Calculated properties

gas-phase formation of SiCl<sub>3</sub>OOH and H<sub>2</sub> from SiHCl<sub>3</sub> and H<sub>2</sub>O<sub>2</sub> by protonolysis | ωB97X-D3(BJ) | Si-H distance (reacting bond in the first reactant): 1.47 Å | Si-H Mayer bond order (reacting bond in the first reactant): 0.94 | Hirshfeld charge on the Si in the first reactant: 0.35 e | H-O distance (reacting bond in the second reactant): 0.97 Å | H-O Mayer bond order (reacting bond in the second reactant): 0.98
C [Fd-3m], substitutional Ge dopant (GeC) | hybrid DFT (HSE06) | only stable charge: 0.00 e